{"formula": "unsupported 8-cation-layer Hf0.5Zr0.5O2 (-101) slab cleaved from the monoclinic P21/c phase", "case": "alternating Hf and Zr planes, -1.5% biaxial strain, clean surfaces", "xc": "r2SCAN+rVV10", "remark": "not checked against measurements; the k-mesh can miss a band edge", "mean electron affinity χ of the two faces, referenced to the bulk conduction band minimum [eV]": 2.67}
{"formula": "unsupported 5-cation-layer HfO2 (112) slab cleaved from the tetragonal P42/nmc phase", "case": "indices in the a, b, c = 3.6, 3.6, 5.2 Å setting, adsorbate-free, no symmetry breaking allowed", "xc": "one-shot HSE06 on r2SCAN+rVV10 orbitals and geometries", "remark": "not checked against measurements; keeps its phase only while its symmetry is held; the k-mesh can miss a band edge", "mean electron affinity χ of the two faces, referenced to the bulk conduction band minimum [eV]": 1.06}
{"formula": "unsupported 6-cation-layer ZrO2 (001) slab cleaved from the tetragonal P42/nmc phase", "case": "hkl for a 3.6 × 3.6 × 5.2 Å cell, 2 O_ads (peroxo) per 26 Å² cell per side", "xc": "HSE06 on r2SCAN+rVV10 geometries", "remark": "not checked against measurements; the k-mesh can miss a band edge", "mean electron affinity χ of the two faces, referenced to the bulk conduction band minimum [eV]": 3.42}
{"formula": "suspended 4-cation-layer-thick TiO2 membrane cut parallel to the (101) plane of anatase (I41/amd)", "case": "relaxed in-plane lattice parameters, as-cut surface areas, clean surfaces", "xc": "one-shot HSE06 on r2SCAN+rVV10 orbitals and geometries", "remark": "not checked against measurements; one-shot gaps come out too wide in this compound; the k-mesh can miss a band edge", "mean electron affinity χ of the two faces, referenced to the bulk conduction band minimum [eV]": 4.33}